First-principles data

We ran r²SCAN on interstitial B at a Σ5 (210)[001] symmetric tilt grain boundary in C1-structured NiSi2 (most stable site, one solute atom per 1.30 nm²) and found that its shortest B-Si distance from the solute is 1.98 angstrom, its shortest B-Ni distance from the solute is 2.09 angstrom, its B solute charge from Bader analysis is -2.53 e and its atomic volume of the B solute (Voronoi) is 10.1 Å3.
When interstitial B at the (211) twin boundary in C11b WSi2 (most stable site, one solute atom per 0.85 nm²) is calculated with r²SCAN, the shortest B-Si distance from the solute is 1.88 angstrom, the shortest B-W distance from the solute is 2.27 angstrom, the B solute charge from Bader analysis is -2.35 e and the atomic volume of the B solute (Voronoi) is 10.8 Å3.
We ran r²SCAN on B-for-Si substitution at the (211) twin boundary in C11b MoSi2 (most stable site, one solute atom per 0.85 nm²) and found that its shortest B-Si distance from the solute is 2.23 angstrom, its shortest B-Mo distance from the solute is 2.32 angstrom, its B solute charge from Bader analysis is -0.72 e and its atomic volume of the B solute (Voronoi) is 11.9 Å3.